crystal; case; functional; remark; result
the reaction MoF6(g) + 2 (CH3)3CNH2(g) → Mo(s) + 2 CH3C(CH2)CH3(g) + N2(g) + 6 HF(g); -; ωB97M-V with measured sublimation enthalpies; this method missed its lab check; change in enthalpy on reaction, ΔH, at 298 K 1.83 eV
GeF₃-SiH₃ + CH3C(O)OOH reaction in water (Ge-Si bond oxidation, cluster model of SiGe); 3 further explicit waters, etchant at 1 mol/L, multistep oxidation; PBE0-D3(BJ)/SMD//B3LYP-D4; "this method missed its lab check; the change with temperature is unreliable; ωB97M-V's barriers for Ge and SiGe are far above those from measured etch rates"; lg(k/s⁻¹) per bond from Eyring theory at 80 °C and c(etchant) = 1 mol/L 4.9
vacant O site in amorphous In₂O₃; 180-atom sample no. 5; HSE06 (relaxed in HSE06); "a learned potential made the glass; not checked against measurements"; long-range E_m from the lowest-energy site in the +2 charge state 1.13 eV
amorphous SiO₂ with 4.1×10¹⁴ OH/cm²; "reaction O-[C6H15Si]* + HfCp(NMe2)3 → O-Hf(C5H5)(NMe2)2* + [C6H15Si]NMe2 (HfCp(NMe2)3 = (cyclopentadienyl)tris(dimethylamido)hafnium) at a full inhibitor layer of butyl(dimethylamino)dimethylsilane (bound by SiMe2(nBu)(NMe2) + H* → SiC6H15* + C2H7N; 2.1 per nm²), 1.45 nm² cell"; HSE06-D3(BJ)//r²SCAN+rVV10; "not checked against measurements; a spectator ligand has slipped on or left its metal; one patch of a glass that a learned potential made; the slab has a lower form"; energy change of reaction from isolated reactants to adsorbed products 1.73 eV
the reaction cyclo[CH2CH2CH2CHCH]* → cyclo[CH2CH2CHCHCH]* + H* on Ru(10-15); -; RPBE//rev-vdW-DF2; -; "E_a from the adsorbed reactant 0.28 eV; saddle-point energy with respect to the gaseous reactant -0.55 eV"
zinc-blende gallium monoarsenide; H(As), neutral, H relaxed off the site, like an interstitial beside a vacancy; r2SCAN; -; H off-centering distance d_off 1.03 Å
gaseous PGMEA⁺; doublet, rearranged, cation of: 1-methoxy-2-propyl acetate; ωB97X-D3(BJ); -; "smallest C–H separation 1.093 Å; smallest C–O separation 1.274 Å; shortest C-C distance 1.465 Å"
dicobalt hexacarbonyl tert-butylacetylene adsorbed on AlN(0001), with NH2 on three in four of the top Al atoms and NH3 on the rest; coverage 1.00 per nm², intact; r²SCAN+rVV10; the slab has an unscreened polarization field; "d_min(H_ads···N_surf), nonbonded 2.06 Å; maximum change in Co–Co bond length upon adsorption 0.016 Å; largest adsorption-induced change in Co-C bond length 0.012 Å"